{"formula": "Mn₂Pd₄InAs", "sg": "R-3m, no. 166", "case": "lattice fixed to that of Mn₂Pd₄InSb", "xc": "HSE", "DOS within ~0.2 eV of EF [states/eV per atom]": 0.282, "spin polarization ratio near the Fermi energy [%]": -17.10, "maximum local spin moment [Bohr magnetons]": 4.527}
{"formula": "YZrTaO₆", "sg": "P-31c, no. 163", "xc": "GGA-PBEsol", "remark": "without LO-TO splitting", "ω_max(Γ) [1/cm]": 735}